Calculated properties

Task: estimate the DFT-r2SCAN result for CoNi3Si8 [Pmmm].
Answer: mean density of states in a window of roughly ±0.4 eV centred on EF 0.157 states/eV per atom

Q: What does DFT-r2SCAN give for SrCa2Cu3O6 [P2/m, #10]?
A: The mean density of states in a window of roughly ±0.4 eV centred on EF is 0.177 states/eV per atom.

Task: estimate the DFT-PBE result for Sc_Nb (4-fold site) in Nb3Ga2 [P4/mbm, #127] (1 in 18).
Answer: mean density of states in a window of roughly ±0.4 eV centred on EF 0.501 states/eV per atom

Q: What does rev-vdW-DF2 give for TiNbGe4 [Amm2, #38]?
A: The mean density of states in a window of roughly ±0.4 eV centred on EF is 0.502 states/eV per atom.

Q: What does SCAN give for Ca_Ge⁰ in Ca2Pd3Ge [R-3m, #166] (24-atom cell)?
A: The mean density of states in a window of roughly ±0.4 eV centred on EF is 0.425 states/eV per atom.

Q: What does PBE+D3 give for Li2ZnSi3 [Cm]?
A: The mean density of states in a window of roughly ±0.4 eV centred on EF is 0.164 states/eV per atom.

Q: What does DFT-r2SCAN give for Ta2W [P4/mmm, #123]?
A: The mean density of states in a window of roughly ±0.4 eV centred on EF is 0.872 states/eV per atom.

Q: What does LAK give for Fe3Co2Ni [P4/mmm, #123]?
A: The mean density of states in a window of roughly ±0.4 eV centred on EF is 0.694 states/eV per atom, the spin polarization near EF is -63.53 % and the highest spin magnetic moment among all atomic sites is 3.088 μB.

Task: estimate the DFT-r2SCAN result for B substituting for C (site 1 of 2) in Zr5Al2C3 [C2/m] (1 in 9).
Answer: mean density of states in a window of roughly ±0.4 eV centred on EF 0.323 states/eV per atom

Task: estimate the DFT-r2SCAN result for N_C⁰ in TiNbCN [P-1, #2] (32-atom cell).
Answer: mean density of states in a window of roughly ±0.4 eV centred on EF 0.342 states/eV per atom

Q: What does DFT-r2SCAN give for P_S (site 1 of 2) in GeSSe [P3m1, #156] (5.56% P)?
A: The mean density of states in a window of roughly ±0.4 eV centred on EF is 0.187 states/eV per atom.

Q: What does DFT (LDA) give for ordered In1.5Ga0.5Se3 [R3, #146] (remark: doubtful)?
A: The mean density of states in a window of roughly ±0.4 eV centred on EF is 0.042 states/eV per atom.

Q: What does DFT-PBEsol give for TbAl4 [Imma, #74] (remark: doubtful)?
A: The mean density of states in a window of roughly ±0.4 eV centred on EF is 1.308 states/eV per atom and the spin polarization near EF is -77.60 %.

Q: What does DFT-PBEsol give for a vanadium atom occupying a Zr lattice site in ZrTa2C3 [P-3m1, #164] (1 in 4)?
A: The mean density of states in a window of roughly ±0.4 eV centred on EF is 0.343 states/eV per atom.

Q: What does DFT-PBE give for Ta substituting for W in NbWS4 [P-6m2] (1 in 4) (remark: doubtful)?
A: The mean density of states in a window of roughly ±0.4 eV centred on EF is 0.461 states/eV per atom.

Task: estimate the DFT-PBEsol result for a (100) slab of IrNiGe2 [Pmn2_1, #31] (3.6 Å film).
Answer: mean density of states in a window of roughly ±0.4 eV centred on EF 0.707 states/eV per atom